Simulation summary

Compound  Case  Theory  Electron affinity (EA) [eV]
K$_2$CaBr$_4$  film, in (100) orientation,, ca. 12 Å thick, in the ordered crystal's own setting  hybrid DFT (HSE06)  1.51